ωB97M-V//ωB97X-D3(BJ) predicts that gaseous InO(OH) (name: hydroxooxoindium) (remark: not checked against measurements) has a vertical ionization energy of 9.35 eV, an adiabatic ionization energy of 9.13 eV, a vertical electron affinity of 0.69 eV and an adiabatic electron affinity of 1.61 eV.
PBE0-D3(BJ)//ωB97X-D3(BJ) gives gaseous GeI (name: iodogermylidyne radical) (remark: not checked against measurements) a vertical ionization energy of 7.30 eV, an adiabatic ionization energy of 7.25 eV and an adiabatic electron affinity of 1.52 eV.
r2SCAN-D4//ωB97X-D3(BJ) gives gaseous HfCl4(AsH3) (name: (arsine)tetrachlorohafnium) (remark: not checked against measurements) a vertical ionization energy of 9.90 eV, an adiabatic ionization energy of 9.37 eV, a vertical electron affinity of 0.60 eV, an adiabatic electron affinity of 1.11 eV and an anion vertical detachment energy of 1.86 eV.
B2GP-PLYP-D3(BJ)//ωB97X-D3(BJ) gives gaseous Se(vinyl)2 (name: divinylselenium) (remark: not checked against measurements) a vertical ionization energy of 8.12 eV and an adiabatic ionization energy of 7.88 eV.
PBE0-D3(BJ)//ωB97X-D3(BJ) gives gaseous GaMe2(dmp) (name: (3-dimethylaminopropyl)dimethylgallium) (remark: not checked against measurements) a vertical ionization energy of 8.14 eV and an adiabatic ionization energy of 7.17 eV.
CCSD(T)//ωB97X-D3(BJ) gives gaseous FeH2(CO) (name: carbonyldihydridoiron) (remark: not checked against measurements; a ground state's spin is unsure) a vertical ionization energy of 8.81 eV and an adiabatic ionization energy (the cation is rearranged) of 6.61 eV.
r2SCAN-D4//ωB97X-D3(BJ) gives gaseous CrCp (name: (cyclopentadienyl)chromium) a vertical ionization energy of 6.42 eV and an adiabatic ionization energy of 6.28 eV.
ωB97M-V//ωB97X-D3(BJ) gives gaseous Al(iPr) (name: isopropylaluminium) a vertical ionization energy of 7.34 eV and an adiabatic ionization energy of 7.14 eV.